DFT results

Within optB88-vdW//rev-vdW-DF2, surface decomposition of Al(CH$_{3}$)Cl* to Al(CH$_{3}$)* + Cl* on the Al termination of θ-CuAl$_{2}$(001) (remark: this method puts whole depositions too far uphill) is found to have a ΔE$_{rxn}$ (species adsorbed separately) of 0.34 eV.
Within r2SCAN, a single O atom inserted into amorphous Ru$_{72}$B$_{28}$ (mean over cells, most stable site half filled in equilibrium with ideal triplet O2 gas) (remark: not checked against measurements; a learned potential made the glass) is found to have a lg(p$_{gas}$/bar) at 25 °C of -11.5, a lg(p$_{gas}$/bar) at 100 °C of -7.2 and a lg(p$_{gas}$/bar) at 400 °C of 0.3.
Within HISS, a F interstitial (F$_{\mathrm{i}}$) in monoclinic hafnia (M$_{tot}$ = 1 μ_B at q = 0, M$_{tot}$ = 0 μ_B at q = -1, metastable state at q = -1) (remark: such values missed their lab check) is found to have a free-to-bound emission linewidth at 0 K (electron capture in charge state 0) of 0.64 eV.
Within HSE06 on r²SCAN geometries, an In atom (bonded to 6 O; 3.77 Å from the defect) at interstitial H (charge -1; as a hydroxyl; nearest metals In at 2.5 Å, Zn at 2.5 Å, In at 2.8 Å, Ga at 2.9 Å and In at 3.0 Å) in low-density amorphous InGaZnO$_{4}$ (4.75 g/cm³) (remark: such values missed their lab check, which had only other elements; a learned potential made the glass; metals trap two of the electrons, and in HSE06 such forms are almost never as stable as charge +1; the sign means little, as η is near 1) is found to have a QCC C_Q for In-115 of 235 MHz.
an isolated W adatom on a pseudomorphic Nb monolayer on Mo(110) was studied in PBEsol (remark: the same calculation in r2SCAN+rVV10 missed its lab check on metal adatoms; the added element's arrangement is assumed), where its energy of adsorption from the free atom (negative for stable adsorption) equals -6.237 eV.
Within r²SCAN+rVV10, a free-standing (11-20) film of 10 cation layers cut from wurtzite (P63mc) GaN (with 1 NH3 taken up on each face per 29 Å² cell) (remark: the same calculation in HSE06 missed its lab check; sensitive to the arrangement of H; the k-mesh can miss a band edge) is found to have an ionisation energy from the bulk band edge (mean of both faces) of 5.44 eV.
Within RPBE, indium phosphide (F$\bar{4}$3m) (fully relaxed (001)[110] shear deformation) is found to have a shear stress based on instantaneous area at a shear strain γ of 21% of 7.11 GPa, a shear stress based on instantaneous area at a shear strain γ of 24.5% of 7.73 GPa, a shear stress based on instantaneous area at a shear strain γ of 28% of 8.13 GPa, a shear stress based on instantaneous area at a shear strain γ of 29.9% of 8.19 GPa, a shear stress based on instantaneous area at a shear strain γ of 31.5% of 8.15 GPa and a shear stress based on instantaneous area at a shear strain γ of 33.2% of 7.99 GPa.
an O vacancy near the interface of SiO2 on Si3N4 (1.5 Å into the amorphous SiO2 from interface 1, at a site bonded to 2 Si) was studied in r2SCAN (remark: one site in one model; one charge is only metastable; includes a wider rearrangement of the stack; the carrier is trapped on other atoms nearby; the same calculation in HSE06 missed its lab check), where its defect level (+1/0) above E$_{V}$ of a-Si$_{3}$N$_{4}$ equals -1.55 eV.
H$_{2}$ adsorbed on TiN(100) exposing both N and Ti atoms was studied in optB88-vdW//rev-vdW-DF2 (remark: the same calculation in rev-vdW-DF2 missed its lab check on binding energies), where its harmonic ΔG$_{ads}$ at 200 °C, 10 Pa equals 0.78 eV, its harmonic ΔG$_{ads}$ at 300 °C, 10 Pa equals 0.95 eV and its harmonic ΔG$_{ads}$ at 400 °C, 10 Pa equals 1.13 eV.
Sc-doped wurtzite AlN with Sc on 12.5% of cation sites (zero stress, one Al$_{42}$Sc$_{6}$N$_{48}$ special quasirandom structure (SQS)) was studied in r²SCAN+rVV10 (remark: this method missed its lab check), where its ε∞ (E ⊥ c) equals 4.49 and its high-frequency dielectric constant parallel to the c axis equals 4.70.
The reaction B-O + H2O → B-OH + H-O of one molecule with one B-O bond in Si$_{30}$B$_{8}$O$_{72}$ glass (a borosilicate with cation ratio B:Si = 4:15) (one typical site, d(B–O) = 1.36 Å, ∠B–O–Si = 150°, attacked B coordination 3 O, leaving O coordination 1 B + 1 Si) was studied in r²SCAN+rVV10 (remark: this method missed its lab check on reaction energies; the glass is a bond-switching model), where its energy of the product minus that of the free molecule plus the empty glass equals -0.33 eV.
An O atom (bonded to 1 In and 3 Zn; 2.69 Å from the defect) at interstitial H (charge -1; as H on metal; nearest metals In at 1.8 Å, In at 2.0 Å, In at 2.9 Å, Zn at 3.0 Å and Zn at 3.0 Å) in amorphous oxide with a metal composition of In:Ga:Zn = 1:1:2 was studied in HSE06 on r²SCAN geometries (remark: such values missed their lab check; a learned potential made the glass; usually not the lowest form at this charge; includes a lasting rearrangement of the glass), where its oxygen-17 quadrupolar coupling C_Q equals 2.12 MHz.
Within transition-state theory on optB88-vdW//r²SCAN+rVV10, the reaction CH3O3S* + H2 → MeSO3H + H* at a full inhibitor layer of methanesulfonic acid (bound by MeSO3H + NH2* → CH3SO3* + NH3; 3.4 per nm²) on amorphous Si$_{3}$N$_{4}$ with 4.3×10¹⁴ cm⁻² NH$_{2}$ and 4.3×10¹⁴ cm⁻² NH (1.16 nm² surface unit cell, gas-phase pressure of 10 Pa) (remark: r2SCAN+rVV10 missed its lab check on layers' densities and losses; its edge-sharing tetrahedra may be unusually reactive; one patch of a glass that a learned potential made; the slab has a lower form) is found to have an Arrhenius activation energy for reaction from the adsorbed state (250 °C) of 2.22 eV, a log10 of the rate constant from the adsorbed state in s⁻¹ at 250 °C of -11.8, a log10(k_−1/s⁻¹) for the reverse step at 250 °C of 0.4, an activation energy from the local Arrhenius slope for gaseous product desorption at 250 °C of 0.65 eV, a 250 °C desorption rate constant of the gaseous product, as log10(k/s⁻¹) of 9.8 and a base-10 logarithm of the reactive sticking coefficient, 250 °C of -24.4.
Within r2SCAN, Cd_Al at the (0001) I1 stacking fault in aluminum nitride (P6$_{3}$mc) (defect charge of -1) (remark: not checked against measurements) is found to have a dopant segregation energy at the site closest to the fault plane, taken from the side of the polar fault with the lower dopant energy, negative values meaning segregation is favored of 0.097 eV and a dopant segregation energy at the most favorable site near the fault, taken from the side of the polar fault with the lower dopant energy, negative values meaning segregation is favored of -0.063 eV.
A Ga atom (bonded to 4 O at 1.82 to 1.85 Å) in amorphous oxide with a metal composition of In:Ga:Zn = 2:1:3 (pristine, quenched model 2) was studied in r2SCAN (remark: such values missed their lab check; a learned potential made the glass; the sign means little, as η is near 1), where its ⁷¹Ga C_Q equals -7.6 MHz and its asymmetry parameter η of the electric field gradient tensor equals 0.97.
Within HSE06-D3(BJ) on r²SCAN+rVV10 geometries, one He atom on free-standing monolayer 1H-WSe2 with two Se vacancies, one in each face and as close as they can be (at the physisorption minimum) is found to have a theoretical E$_{LUMO}$ − E$_{HOMO}$ at Γ (79 sheet atoms per periodic cell) of 1.68 eV.
the He–Ca pair (neutral atoms, isolated) (lowest electronic state found, classical scattering, repulsive part of the potential, vs. center-of-mass energy) was studied in scalar-relativistic PBE0 (remark: not checked against measurements), where its diffusion cross-section Q⁽¹⁾ at E = 100 eV equals 1.31 Å², its diffusion cross-section Q⁽¹⁾ at E = 300 eV equals 0.585 Å², its diffusion cross-section Q⁽¹⁾ at E = 1000 eV equals 0.207 Å² and its diffusion cross-section Q⁽¹⁾ at E = 3000 eV equals 0.0619 Å².
TiO$_{2}$:Zn,Sb (α-PbO$_{2}$ type, 1 Zn_Ti + 2 Sb_Ti per 8 f.u.) (lowest in energy of the arrangements tried, cell shape and volume relaxed) was studied in r²SCAN+rVV10 (remark: this method missed its lab check; these methods wrongly put other TiO2 phases below rutile; the α-PbO2-type cell's phonons weren't tested), where its energy relative to rutile equals -21.6 meV per formula unit.
An In atom (neighbours O at 2.06, 2.09, 2.15, 2.15 and 2.20 Å; nearest metal Zn at 2.97 Å; 5.11 Å from the defect) at an O vacancy holding one H (charge 0; as H on metal; the missing O was bonded to 1 In, 2 Ga and 1 Zn; nearest metals Ga at 1.7 Å, Ga at 1.9 Å, Zn at 1.9 Å, In at 2.6 Å and Ga at 3.2 Å) in amorphous oxide with a metal composition of In:Ga:Zn = 1:3:6 was studied in HSE06 on r²SCAN geometries (remark: not checked against measurements; a learned potential made the glass; this method's Ga and In couplings were 30 to 70% too small in two measured radicals; the isotropic part lacks core polarization; this form is never the stable one in HSE06), where its ¹¹⁵In hyperfine tensor average (A$_{xx}$ + A$_{yy}$ + A$_{zz}$)/3 equals 67.0 MHz, its ¹¹⁵In HFCC (smallest-magnitude principal component) equals 63.9 MHz, its middle eigenvalue of the In-115 hyperfine matrix (ordered by magnitude) equals 64.4 MHz and its principal ¹¹⁵In hyperfine coupling constant of greatest magnitude equals 72.7 MHz.
An O atom (bonded to 1 Al at 1.84 Å and 2 Hf at 2.04 to 2.22 Å; bonded to the added Al; 2.0 Å into the monoclinic HfO2(010) from the electrode's outer plane) at Al on Ti's site (in the electrode's outer plane) in a stack of monoclinic HfO2(010) between TiN(001) electrodes with 3.7 more O per nm² was studied in PBEsol ΔSCF on r²SCAN geometries (remark: atoms' shifts narrowly missed their lab check; one small model of the interface; the shift's zero is unsure by a few tenths of an eV), where its ΔE$_{B}$(O 1s) with respect to the mean E$_{B}$ 3 to 5.5 Å from the metal in monoclinic HfO$_{2}$(010) without the defect equals -0.22 eV, its initial-state term of ΔE$_{B}$(O 1s) relative to the mean E$_{B}$ at 3–5.5 Å from the metal in defect-free monoclinic HfO$_{2}$(010) equals -0.17 eV and its total minus initial-state O 1s binding-energy shift, both referenced to the average 3–5.5 Å from the metal in monoclinic HfO$_{2}$(010) without the defect equals -0.05 eV.
an intralayer Se interstitial in free-standing monolayer GaSe was studied in rev-vdW-DF2 (remark: not checked against measurements), where its formation energy for q = 0 with μ_Se = E(bulk Se) equals 0.67 eV, its E$_{f}$ (q = 0, Ga-rich) equals 1.72 eV and its E$_{f}$ (q = 0, Se-rich) equals 0.67 eV.
a 5-layer stack of MoS2 in AbA BcB AbA BcB CbC stacking (stacking written from the bottom layer up, anion sites capitalized) was studied in r²SCAN+rVV10 (remark: not checked against measurements), where its theoretical E$_{g}$ equals 1.10 eV.
The etch step ClF3(g) → ClF (near the surface, with no covalent bond to it) + 2 F (together on the site's own Si), with the surface's Si-Si (the named bond) parted (the first reaction of ClF3 near the Si-Si back bond of (*Si)3SiF) on Si(111) covered by 1 ML F (one per top Si atom) (1.15 nm^2 surface supercell) was studied in rev-vdW-DF2//r²SCAN+rVV10 (remark: not checked against measurements), where its adsorption energy before reaction (negative if bound) equals -0.19 eV and its reaction energy ΔE$_{r}$ from the isolated reactants to the product equals -3.84 eV.
Within B2GP-PLYP-D3(BJ)//ωB97X-D3(BJ), the gas-phase dissociative electron attachment e⁻ + GeMe(NH2)3 → Ge(NH2)3 + CH3⁻ (remark: not checked against measurements) is found to have a 0 K thermochemical limit for the reaction of 3.34 eV.
Within transition-state theory on r²SCAN+rVV10, one CH4 molecule in amorphous hydrogenated carbon (a-C:H) containing 36 at.% hydrogen (C$_{96}$H$_{54}$ model) (one simulation cell's bottleneck, ring of 28 C atoms, centered 1.35 Å from the closest atom of the pristine glass, closest contact H···H = 1.75 Å) (remark: not checked against measurements; the glass is a bond-switching model; uncertain by an order of magnitude or more; a real film may be far more permeable) is found to have a log₁₀ gas permeability in mol·m/(m²·s·Pa), that cell, dilute limit, 25 °C of -58.3, a log₁₀ gas permeability in mol·m/(m²·s·Pa), that cell, dilute limit, 200 °C of -42.4 and a log₁₀ gas permeability in mol·m/(m²·s·Pa), that cell, dilute limit, 400 °C of -34.3.
The reaction CHO2* → CHO* + O* at a full inhibitor layer of HCOOH (bound by HCOOH → CHO2* + ½ H2; 7.4 per nm²) on W(110) (clean surface) (simulation cell cross-section 1.48 nm²) was studied in transition-state theory on optB88-vdW//r²SCAN+rVV10 (remark: r2SCAN+rVV10 missed its lab check on layers' densities and losses; a higher saddle may lie on the way; the loss may only thin the layer; the product can fall back, so it assumes a further step that takes 1 s; the products may lie far above their lowest places; with estimated vibrations), where its log10(net TOF / s⁻¹) at 150 °C, without competing reactions equals -18.4, its log10(net TOF / s⁻¹) at 250 °C, without competing reactions equals -14.9, its log10(net TOF / s⁻¹) at 350 °C, without competing reactions equals -12.6 and its log10(net TOF / s⁻¹) at 450 °C, without competing reactions equals -10.9.
Within r²SCAN+rVV10, the reaction C6H13S* → C6H13* + S* at a full inhibitor layer of hexanethiol (bound by HexSH → C6H13S* + ½ H2; 6.1 per nm²) on Cu(111) (clean surface) (simulation cell cross-section 1.48 nm²) is found to have a d$_{TS}$(S–C) of the bond cleaved in the reaction of 2.63 angstrom, a TS imaginary frequency (lower bound) of 153 cm⁻¹ and a ΔZPE‡ of -0.06 eV.
Zn-site Pd (Pd$_{\mathrm{Zn}}$) in zinc oxide (μ$_{tot}$(q = 0) = 2 μB, μ$_{tot}$(q = -1) = 1 μB) was studied in r2SCAN (remark: one charge would lose its carrier to a band), where its configuration-coordinate difference ΔQ between the q = 0 and q = -1 equilibrium geometries equals 4.73 amu^½ Å and its maximum ionic displacement between the 0 and -1 charge states equals 0.41 angstrom.
Within r²SCAN-D4//ωB97X-D3(BJ), the gas-phase dissociative electron attachment e⁻ + CHBr2 → CHBr + Br⁻ (remark: not checked against measurements; a ground state's spin is unsure) is found to have a 0 K thermochemical limit for the reaction of -0.17 eV.
Ta-site Sn (Sn$_{\mathrm{Ta}}$) in θ-tantalum nitride was studied in PBEsol (remark: a doubtful electronic state; not checked against measurements), where its lowest eigenvalue of the elastic dipole tensor (positive for lattice expansion) equals 7.3 eV, its middle principal value of the elastic dipole tensor P$_{ij}$ (positive = expands the crystal) equals 7.3 eV and its highest principal component of the elastic dipole tensor, P$_{max}$ (positive for expansion of the host) equals 17.1 eV.
Within r²SCAN-D4//rev-vdW-DF2, solid Al2(C2H6NO)2(Et)4 (C2H6NO has SMILES NCC[O-]) (molecular crystal, space group P21/c, 2 formula units per primitive cell) (remark: the same calculation in rev-vdW-DF2 missed its lab check on differences between like compounds; melting and decomposition are ignored; this method overstates metal-organics' vapor pressures, on average over tenfold) is found to have a base-10 logarithm of the vapor pressure in Pa at 25 °C of -6.3, a base-10 logarithm of the vapor pressure in Pa at 150 °C of 1.1, a base-10 logarithm of the vapor pressure in Pa at 200 °C of 2.9, a base-10 logarithm of the vapor pressure in Pa at 250 °C of 4.4 and a sublimation point at 1 Torr of 451 K.
Within LAK on r²SCAN geometries, a Zn atom (bonded to 4 O; 3.38 Å from the defect) at interstitial H (charge -1; as a hydroxyl; nearest metals Zn at 2.4 Å, Ga at 2.5 Å, Zn at 3.0 Å, In at 3.2 Å and Ga at 3.3 Å) in amorphous oxide with a metal composition of In:Ga:Zn = 4:2:3 (remark: such values missed their lab check; a learned potential made the glass; it may ionize in a larger cell; metals trap two of the electrons, and in HSE06 such forms are almost never as stable as charge +1; includes a lasting rearrangement of the glass) is found to have a zinc-67 quadrupolar coupling C_Q of 15.7 MHz.